{"compound": "a-InGaZnO4 (cooling rate 270 K/ps)", "system": "In atom (neighbours O at 2.14, 2.15, 2.25 and 2.43 Å; nearest metal Zn at 2.86 Å; 3.22 Å from the defect) with the most spin in its sphere at an O vacancy holding one H (charge 0; as H on metal; the missing O was bonded to 2 In and 2 Zn; nearest metals Zn at 1.7 Å, Zn at 1.8 Å, Ga at 2.7 Å, In at 2.7 Å and Ga at 3.3 Å)", "method": "DFT-r2SCAN", "remark": "not checked against measurements; a learned potential made the glass; it may ionize in a larger cell; this method's Ga and In couplings were 30 to 70% too small in two measured radicals; the isotropic part lacks core polarization; this form is never the stable one in HSE06", "Fermi contact term for ¹¹⁵In [MHz]": 6646, "weakest principal hyperfine coupling to the indium-115 nucleus [MHz]": 6590, "A_mid(¹¹⁵In) (hyperfine principal value of intermediate magnitude) [MHz]": 6600, "principal hyperfine parameter A_ii of ¹¹⁵In (largest in magnitude) [MHz]": 6747}